DFT-PBEsol predicts that the (110) surface of Mo3C [P4/nmm] has an E$_{vac}$ − E$_{F}$ of 4.67 eV.
DFT (r2SCAN) predicts that the (100) surface of CoGeAs [P21/c] has an E$_{vac}$ − E$_{F}$ of 4.40 eV.
DFT (r2SCAN) gives the (101) surface of Pt$_{2}$EuSi$_{2}$ [#139] an E$_{vac}$ − E$_{F}$ of 2.95 eV.
DFT (r2SCAN) predicts that the (001) surface of Si$_{6}$O$_{11}$S$_{2}$ [#5] has an E$_{vac}$ − E$_{F}$ of 7.41 eV.
DFT (r2SCAN) gives the (103) surface of OsRuLaSi$_{2}$ [#129] an E$_{vac}$ − E$_{F}$ of 3.92 eV.
DFT (r2SCAN) predicts that the (100) surface of Tc$_{24}$TaGe$_{4}$ [#217] has an E$_{vac}$ − E$_{F}$ of 4.45 eV.
DFT (r2SCAN) predicts that the (0001) surface of Ti$_{4}$Au$_{2}$N$_{3}$ [#164] has an E$_{vac}$ − E$_{F}$ of 4.26 eV.
DFT (r2SCAN) predicts that the (116) surface of ThTcCoSi2 [I-4m2] (no spin) has an E$_{vac}$ − E$_{F}$ of 3.91 eV.
DFT (r2SCAN) gives the (021) surface of Sc3Ni [Pnma] (no spin) an E$_{vac}$ − E$_{F}$ of 3.45 eV.
DFT-PBEsol gives the (01-16) surface of Ac$_{3}$O$_{4}$ [#164] an E$_{vac}$ − E$_{F}$ of 2.36 eV.
DFT (r2SCAN) gives the (221) surface of MoNb$_{2}$Ge$_{2}$ [#127] an E$_{vac}$ − E$_{F}$ of 4.37 eV.
DFT (r2SCAN) predicts that the (113) surface of Zr3Ti4Al13 [P4/mmm] has an E$_{vac}$ − E$_{F}$ of 4.23 eV.
DFT (r2SCAN) gives the (0001) surface of Al$_{13}$Cu$_{2}$Ni$_{12}$Ge$_{2}$ [#164] (spin-unpolarized) an E$_{vac}$ − E$_{F}$ of 5.06 eV.
DFT (r2SCAN) predicts that the (001) surface of TlIr$_{4}$W [#139] has an E$_{vac}$ − E$_{F}$ of 3.74 eV.
DFT (r2SCAN) gives the (01-13) surface of Al$_{2}$Nb$_{2}$C [#164] an E$_{vac}$ − E$_{F}$ of 4.19 eV.
DFT (r2SCAN) gives the (114) surface of Al$_{2}$Cu$_{2}$Sr [#139] an E$_{vac}$ − E$_{F}$ of 3.29 eV.
DFT (r2SCAN) gives the (112) surface of Ga$_{4}$BeCo$_{5}$ [#123] an E$_{vac}$ − E$_{F}$ of 4.68 eV.
DFT (r2SCAN) gives the (0001) surface of Ti$_{5}$N$_{6}$H$_{2}$ [#166] an E$_{vac}$ − E$_{F}$ of 2.46 eV.
DFT (r2SCAN) predicts that the (10-10) surface of Pt2In3 [P-3m1] has an E$_{vac}$ − E$_{F}$ of 4.31 eV.
DFT (r2SCAN) predicts that the (331) surface of LiTiPt2 [Fm-3m] has an E$_{vac}$ − E$_{F}$ of 4.11 eV.
DFT-PBEsol predicts that the (0001) surface of Ti$_{3}$Zr$_{4}$Ge$_{2}$C$_{6}$ [#194] has an E$_{vac}$ − E$_{F}$ of 5.01 eV.
DFT (r2SCAN) gives the (001) surface of Pd$_{5}$Ni$_{6}$W$_{4}$ [#71] (spin-unpolarized) an E$_{vac}$ − E$_{F}$ of 4.59 eV.
r2SCAN+rVV10 predicts that the (10-12) surface of Ac5Ge3 [P63/mcm] has an E$_{vac}$ − E$_{F}$ of 2.93 eV.
DFT (r2SCAN) gives the (109) surface of Ni$_{2}$AcAs$_{2}$ [#139] (spin-unpolarized) an E$_{vac}$ − E$_{F}$ of 3.67 eV.